When the removal of one surface atom as AlCl3(g) on initially bare α-Al2O3(0001), after replacing 2.9 O per nm² by 2 Cl each (1.37 nm² cell) is calculated with r²SCAN+rVV10 (remark: not checked against measurements; a rebuilt layer, which a real surface needn't reach; an upper bound), the E$_{rem}$, lowest value among the sites found, any ligands sourced from the surface is 5.73 eV.

We ran HSE06//r²SCAN+rVV10 on the removal of one surface atom as H2O(g) on rearranged, initially bare monoclinic ZrO$_{2}$(001) surface at an adsorbed HBr coverage of 11.2 nm⁻² (1.07 nm² cell) (remark: not checked against measurements; a rebuilt layer, which a real surface needn't reach; an upper bound) and found that its E$_{rem}$, lowest value among the sites found, any ligands sourced from the surface is 1.12 eV.

When the removal of one surface atom as TiCl4(g) on hydroxylated anatase TiO$_{2}$(001), with 4.7 terminal OH per nm², after replacing 4.7 OH per nm² by Cl (1.28 nm² cell) is calculated with RPBE//r²SCAN+rVV10 (remark: not checked against measurements; an upper bound), the E$_{rem}$, lowest value among the sites found, any ligands sourced from the surface is 3.16 eV.